Simulation summary

pristine (001) facet of C54-type TiSi₂, surface Ti atom (bonded to 8 Si, and to Cl of the adsorbate; 0.1 Å above the adsorbate-free surface's top heavy atom; one of 3 alike) beside reacted WCl6 (split into Cl3W (on Si and Ti) and 3 × Cl (on Ti)), surface coverage 0.64 nm⁻² by PBEsol ΔSCF on r2SCAN+rVV10 geometries (remark: its lab check passed, but had no case like this; the thin slab distorts; the surface is metastable, as it has a lower form; its calibration, in a metal, may not carry over; other products may be lower) -> Ti 2p3/2 BE (vs. EF, one-point calibration to experiment) 454.18 eV
PdSi in Pnma, no. 62, unsupported (010) film with a thickness of 0.17 nm, made, 1-atomic-layer slab, [100] transport direction, 300 K by RPBE on rescaled r2SCAN geometries (remark: not checked against measurements; as cut, the layer is separate chains rather than a bonded sheet; partly reconstructed from the ideal cut) -> width-normalized ballistic conductance 1.84 G₀/nm, ballistic conductance per unit cross-sectional area 0.817 ×10¹⁵ S/m², specific ballistic conductance (G/A) divided by its bulk value 1.41, σ/σ_bulk (same constant τ) 0.547
ZrSiO₄ in I4₁/amd, no. 141, interstitial carbon atom by r2SCAN with HSE06 band edges (remark: a lower state may be missing; an unsure finite-size correction; the host's gap may be too narrow) -> (+4/+2) CTL above the VBM 2.35 eV, (+4/+2) CTL below the CBM 4.10 eV
substitutional Ru on one Al site 5.7 Å below the Al-terminated NiAl(100) surface by r2SCAN+rVV10 on rescaled rev-vdW-DF2 geometries (remark: the same calculation in rev-vdW-DF2 missed its lab check on pure metals; the clean slab may be magnetic) -> ΔE_sub (Ru from Ru(s), Al to Al(s)) 2.29 eV
zircon-type HfSiO₄, manganese atom occupying a hafnium lattice site, N↑ − N↓ equivalent to 3 μB at q = 0 and 4 μB at q = -1 by r2SCAN (remark: this method missed its lab check) -> (0/-1) CTL above the VBM 1.10 eV, (0/-1) CTL below the CBM 4.89 eV
indium zinc oxide (amorphous, 1 In per 5 Zn), O atom (bonded to 1 In and 3 Zn at 1.97 to 2.09 Å), quenched, defect-free, sample ID 6 by r2SCAN with semicore states (remark: such values missed their lab check; a learned potential made the glass) -> ¹⁷O QCC (C_Q) -2.21 MHz
a-SiO₂ capped with 2.1 trimethylsiloxy and 2.1 OH groups per nm², C atom (in C5H9N2, which has no bond to the surface; bonded to H and 2 N) of reacted 1,3-dimethylimidazol-2-ylidene (turned into C5H9N2 (with H from the slab, with no bond to the surface)), surface coverage 0.69 nm⁻² by PBEsol ΔSCF on r2SCAN+rVV10 geometries (remark: not checked against measurements; one small patch, and a learned potential made the glass; the surface is metastable, as it has a lower form; other products may be lower) -> core-level C 1s binding-energy shift relative to C bonded to 2 N in gaseous IMe 2.02 eV
m-HfO₂, pair made of a fluorine atom occupying an oxygen lattice site and a strontium atom occupying a hafnium lattice site, charge state 0, total spin 1/2, O site with CN = 3 (avg. O–Hf 2.08 Å), point group ≈ C1 by HSE06 (remark: this charge is never the stable one) -> combined contribution of all fluorine atoms to the net spin magnetisation 0.00 electrons, combined contribution of all hafnium atoms to the net spin magnetisation -0.03 electrons, combined contribution of all oxygen atoms to the net spin magnetisation 1.01 electrons, combined contribution of all strontium atoms to the net spin magnetisation 0.02 electrons
non-crystalline In–Ga–Zn oxide with [In]:[Ga]:[Zn] = 1:2:1, O atom (bonded to 2 Ga and 1 Zn; 2.70 Å from the defect) at an O vacancy holding one H (charge +1; as H on metal; the missing O was bonded to 1 In and 2 Zn; nearest metals Zn at 1.9 Å, In at 1.9 Å, Zn at 1.9 Å, Ga at 3.5 Å and Ga at 3.7 Å) by r2SCAN (remark: such values missed their lab check; a learned potential made the glass; includes a lasting rearrangement of the glass) -> ¹⁷O QCC (C_Q) 5.63 MHz, quadrupolar asymmetry parameter ηQ 0.45
ordered Mg₀.₂₅Zn₀.₇₅Se in P-43m, no. 215, vanadium atom occupying a zinc lattice site, alloy with an ordered atomic arrangement by DD-RSH-CAM (remark: this method missed its lab check on levels) -> 300 K emission peak width (FWHM) for capture of a CBM electron by the +1 charge state 0.41 eV
non-crystalline In–Ga–Zn oxide with [In]:[Ga]:[Zn] = 2:3:1, Ga atom (bonded to 4 O; 2.41 Å from the defect) at an O vacancy with one H 3.0 Å away (charge -1; as H on metal; the missing O was bonded to 2 Ga and 1 Zn; the metals nearest to the vacant site are Zn at 1.8 Å, In at 2.0 Å, In at 2.5 Å, Ga at 3.3 Å and Ga at 3.5 Å) by LAK on r2SCAN geometries (remark: such values missed their lab check; a learned potential made the glass; metals trap two of the electrons, and in HSE06 such forms are almost never as stable as charge +1; includes a lasting rearrangement of the glass) -> C_Q (e²qQ/h) of ⁷¹Ga -14.7 MHz
NiF₂(110), reaction NiBr* + F* → Ni vacancy + NiFBr(g) at a top Ni atom (originally bonded to 5 F), simulation cell with a 1.20 nm² cross-section parallel to the surface by ωB97M-V//r2SCAN+rVV10 (remark: not checked against measurements; a state may be metastable) -> energy required for desorption of the etch product 4.92 eV
Si₂N₂O, primary N recoil, sinoite phase, lattice parameters c < b < a, knock-on atom bound to 3 Si, supercell of 200 atoms at 0 K, launched with 17.2 eV in the [-0.17 1 -0.64] direction, 54° from head-on toward a bonded neighbour, Si atom 1.0 Å ahead and 1.4 Å off the launch line, single run by r2SCAN molecular dynamics -> final N_int + N_off-site + N_antisite 2, N_repl (same-species replacements) 0.00, final PKA displacement 1.4 Å
indium gallium oxide (amorphous, 1 In per 5 Ga), O atom (bonded to 3 Ga; 2.50 Å from the defect) at interstitial H (charge -1; as H on metal; nearest metals Ga at 1.6 Å, Ga at 2.3 Å, Ga at 2.4 Å, Ga at 2.9 Å and In at 3.2 Å) by HSE06 on r2SCAN geometries (remark: such values missed their lab check; a learned potential made the glass; usually not the lowest form at this charge) -> ¹⁷O QCC (C_Q) 6.39 MHz
non-crystalline In–Ga–Zn oxide with [In]:[Ga]:[Zn] = 2:1:3, O atom (bonded to 1 In, 1 Ga and 2 Zn; to 1 Ga and 3 Zn without the defect; 3.75 Å from the defect) at an O vacancy (charge +2; the missing O was bonded to 2 In and 1 Zn; nearest metals Zn at 2.1 Å, In at 2.4 Å, In at 2.8 Å, Zn at 3.1 Å and Zn at 3.1 Å) by r2SCAN (remark: such values missed their lab check; a learned potential made the glass; includes a lasting rearrangement of the glass) -> ¹⁷O QCC (C_Q) -1.06 MHz, quadrupolar asymmetry parameter ηQ 0.74
rock salt GaN with As on 2.08% of the anion sites, σ = 0, Ga₄₈N₄₇As supercell by PBEsol (remark: the same calculation in HSE06 missed its lab check) -> calculated energy gap (counting any defect levels) 0.03 eV